DFT results

At the Boltzmann equation in r2SCAN+U level, trilayer nickelate La-438 (remark: without scattering by spins) shows a ratio of the best direction's lattice thermal conductivity to the worst's at 300 K by the Boltzmann equation in r2SCAN+U of 1.87, a lattice thermal conductivity in its worst direction at 300 K by the Boltzmann equation in r2SCAN+U of 3.25 W/(m K) and a mean lattice thermal conductivity in r2SCAN+U at 300 K of 5.14 W/(m K).
According to Boltzmann equation in r2SCAN+U, murdochite-type Ni6MnO8 (space group Fm-3m, cubic) (remark: without scattering by spins) has a ratio of the best direction's lattice thermal conductivity to the worst's at 300 K by the Boltzmann equation in r2SCAN+U of 1.00, a lattice thermal conductivity in its worst direction at 300 K by the Boltzmann equation in r2SCAN+U of 16.74 W/(m K) and a mean lattice thermal conductivity at 300 K by the Boltzmann equation in r2SCAN+U of 16.74 W/(m K).